DFT results

bare monoclinic HfO2(-111), surface Hf atom (bonded to 6 O, and to Cl of the adsorbate; 1.1 Å below the adsorbate-free surface's top heavy atom; one of 2 alike) beside intact adsorbed TaCl5, coverage 0.76 per nm² / r2SCAN+rVV10 / distance from Hf to its nearest bonded O neighbour: 2.07 Å / distance from Hf to its farthest bonded O neighbor: 2.25 Å / surface–adsorbate Hf–Cl bond length: 2.68 Å